{"compound": "a-InGaZnO4 cooled at a rate of 3 × 10¹² K/s", "system": "O atom (bonded to 1 In and 2 Ga; 3.84 Å from the defect) at an O vacancy holding two H (charge +2; as one H on metal and a hydroxyl; the missing O was bonded to 1 In, 1 Ga and 1 Zn; nearest metals In at 2.0 Å, Ga at 2.0 Å, Zn at 2.5 Å, Zn at 2.9 Å and Ga at 2.9 Å)", "method": "LAK on r2SCAN geometries", "remark": "such values missed their lab check; a learned potential made the glass", "quadrupole coupling C_Q of ¹⁷O [MHz]": 3.25}